Simulation summary

compound & system & method & remark & result \\
\hline
clean TiN(100) surface & reaction RuCpEt(CO)2 → Ru(C5H5)(CO)2* + Et* (RuCpEt(CO)2 = dicarbonyl(cyclopentadienyl)(ethyl)ruthenium), A = 1.16 nm², P = 10 Pa & transition-state theory on rev-vdW-DF2//r2SCAN+rVV10 & this method missed its lab check on sticking probabilities; a structure isn't fully relaxed & Arrhenius activation energy of the reaction from the adsorbed state (250 °C) 1.23 eV; log10 of the rate constant of the reaction from the adsorbed state in s⁻¹ (250 °C) 3.4; log10 of the reverse rate constant in s⁻¹ (250 °C) -2.6; log10 of the reaction probability per collision (250 °C) -4.0 \\
amorphous HfO2 with 6.7 OH per 100 Å² of surface & reaction HfCl4 → HfCl3* + Cl* at a full inhibitor layer of hexafluoroacetylacetone (enol) (bound by Hhfac + OH* → C5HO2F6* + H2O; 2.5 per nm²), less one molecule per cell,, A = 1.19 nm², P = 10 Pa & transition-state theory on rev-vdW-DF2//r2SCAN+rVV10 & not checked against measurements; one patch of a glass that a learned potential made; the reference layer relaxed to a lower form; with estimated vibrations & Arrhenius activation energy of the reaction from the adsorbed state (250 °C) 0.44 eV; log10 of the rate constant of the reaction from the adsorbed state in s⁻¹ (250 °C) 7.8; log10 of the reverse rate constant in s⁻¹ (250 °C) 5.5; log10 of the forward rate per site in s⁻¹, ignoring the reverse reaction (250 °C) 4.0 \\
methylated amorphous SiO2 (a model of SiOCH), with 2.8 Si-CH3 and 1.4 OH per nm², carrying the product of O-H* + Mo(cht)(CO)3 → O-Mo(CO)3(cht·H)* & reaction Mo(CO)3(cht·H)* + H2 → MoH(CO)3* + cht·H2, A = 1.45 nm², P = 10 Pa & transition-state theory on optB88-vdW//r2SCAN+rVV10 & not checked against measurements; a higher saddle may lie on the way; one patch of a glass that a learned potential made; the precursor's own reaction is doubtful; the slab may have a lower form; with estimated vibrations & Arrhenius activation energy of the reaction from the adsorbed state (250 °C) 1.02 eV; log10 of the rate constant of the reaction from the adsorbed state in s⁻¹ (250 °C) 0.2; log10 of the reverse rate constant in s⁻¹ (250 °C) 3.2; log10 of the reaction probability per collision (250 °C) -12.6 \\
Ir(111) (clean surface) & reaction MoCl5 → MoCl4* + Cl* at a full inhibitor layer of (dimethylamino)trimethylsilane (bound by SiMe3(NMe2) → SiC5H14N* + ½ H2; 1.9 per nm²), less one molecule per cell,, A = 1.59 nm², P = 10 Pa & transition-state theory on r2SCAN+rVV10 & not checked against measurements; with estimated vibrations & Arrhenius activation energy of the reaction from the adsorbed state (400 °C) 0.28 eV; log10 of the prefactor of the reaction from the adsorbed state in s⁻¹ (400 °C) 13.2; log10 of the rate constant of the reaction from the adsorbed state in s⁻¹ (400 °C) 11.1; log10 of the reverse rate constant in s⁻¹ (400 °C) 9.5; log10 of the forward rate per site in s⁻¹, ignoring the reverse reaction (400 °C) 4.1 \\
Cu(111) (clean surface) & reaction HfCl4 → HfCl3* + Cl* at a full inhibitor layer of butylsilane (bound by SiH3(nBu) → SiC4H11* + ½ H2; 6.1 per nm²), A = 1.48 nm², P = 10 Pa & transition-state theory on rev-vdW-DF2//r2SCAN+rVV10 & not checked against measurements; a surface atom is drawn up, over an unknown barrier; from a constrained structure, not a true saddle; with estimated vibrations & Arrhenius activation energy of the reaction from the adsorbed state (250 °C) 4.87 eV; log10 of the rate constant of the reaction from the adsorbed state in s⁻¹ (250 °C) -34.2; log10 of the reaction probability per collision (250 °C) -48.9 \\
β-Si3N4(0001) with Cl and NH coverages of 6.0 and 6.0 nm⁻² & reaction MoCl5 → MoCl4(Cl)* + Cl* (in which the surface's Si-Cl bond parts, with what it took from the surface in brackets), A = 1.50 nm², P = 10 Pa & transition-state theory on HSE06-D3(BJ)//r2SCAN+rVV10 & r2SCAN+rVV10 missed its lab check on sticking probabilities & Arrhenius activation energy of the reaction from the adsorbed state (250 °C) 1.84 eV; log10 of the rate constant of the reaction from the adsorbed state in s⁻¹ (250 °C) -6.0; log10 of the reverse rate constant in s⁻¹ (250 °C) -5.7; log10 of the reaction probability per collision (250 °C) -18.6 \\
Ru(0001) (clean surface) & reaction Rh(acac)3 → C15H20O6Rh* + H* (by C-H scission; Rh(acac)3 = tris(acetylacetonato)rhodium) at a full inhibitor layer of (dimethylamino)trimethylsilane (bound by SiMe3(NMe2) → SiC5H14N* + ½ H2; 1.9 per nm²), less one molecule per cell,, A = 1.57 nm², P = 10 Pa & transition-state theory on optB88-vdW//r2SCAN+rVV10 & not checked against measurements; a higher saddle may lie on the way; an unconfirmed saddle; with estimated vibrations & Arrhenius activation energy of the reaction from the adsorbed state (250 °C) 0.27 eV; log10 of the rate constant of the reaction from the adsorbed state in s⁻¹ (250 °C) 10.5; log10 of the reverse rate constant in s⁻¹ (250 °C) 6.4; log10 of the reaction probability per collision (250 °C) 0.0 \\
W(110) (clean surface) & reaction MoCl5 → MoCl4* + Cl* at a full inhibitor layer of acetone (bound by acetone → C3H5O* + ½ H2; 4.7 per nm²), less one molecule per cell,, A = 1.48 nm², P = 10 Pa & transition-state theory on optB88-vdW//r2SCAN+rVV10 & not checked against measurements; the inhibitors move aside, over an unknown barrier; with estimated vibrations & Arrhenius activation energy of the reaction from the adsorbed state (400 °C) 0.53 eV; log10 of the rate constant of the reaction from the adsorbed state in s⁻¹ (400 °C) 9.3; log10 of the reverse rate constant in s⁻¹ (400 °C) 11.8; log10 of the forward rate per site in s⁻¹, ignoring the reverse reaction (400 °C) 4.1 \\
distorted bare cubic TaN(100) surface & reaction Mo(PhEt)2 → C16H19Mo* + H* (by C-H scission, on the surface's metal atoms; Mo(PhEt)2 = bis(ethylbenzene)molybdenum), A = 1.54 nm², P = 10 Pa & transition-state theory on optB88-vdW//r2SCAN+rVV10 & r2SCAN+rVV10 missed its lab check on sticking probabilities; a higher saddle may lie on the way; a structure isn't fully relaxed; its electronic state is in doubt; the adsorbed molecule has a nearly broken bond; the ideal slab's distortion is peculiar to this cell & Arrhenius activation energy of the reaction from the adsorbed state (250 °C) 0.43 eV; log10 of the rate constant of the reaction from the adsorbed state in s⁻¹ (250 °C) 9.7 \\
fully OH-covered 4H-SiC(0001) with one OH on each top Si site & reaction O-H* + RuCp2 → O-Ru(C5H5)* + CpH (RuCp2 = bis(cyclopentadienyl)ruthenium), A = 0.98 nm², P = 10 Pa & transition-state theory on optB88-vdW//r2SCAN+rVV10 & r2SCAN+rVV10 missed its lab check on sticking probabilities; a lower path may exist; on the hexagonally stacked one of this polytype's two terraces & Arrhenius activation energy of the reaction from the adsorbed state (250 °C) 2.69 eV; log10 of the rate constant of the reaction from the adsorbed state in s⁻¹ (250 °C) -13.5; log10 of the reverse rate constant in s⁻¹ (250 °C) -0.4; log10 of the reaction probability per collision (250 °C) -24.6 \\
amorphous MoO3 with 4.1 OH per nm² (a model of molybdenum's native oxide) & reaction Ru(tmm)(CO)3 → Ru(tmm)(CO)2* + CO (Ru(tmm)(CO)3 = tricarbonyl(trimethylenemethane)ruthenium) at a full inhibitor layer of aniline (bound by aniline + OH* → C6H6N* + H2O; 2.7 per nm²), less one molecule per cell,, 1.46 nm² cell, gas at 10 Pa & transition-state theory on HSE06-D3(BJ)//r2SCAN+rVV10 & not checked against measurements; from a constrained structure, not a true saddle; one patch of a glass that a learned potential made; with estimated vibrations & Arrhenius activation energy of the reaction from the adsorbed state (250 °C) 2.24 eV; log10 of the rate constant of the reaction from the adsorbed state in s⁻¹ (250 °C) -7.5; log10 of the reaction probability per collision (250 °C) -15.6 \\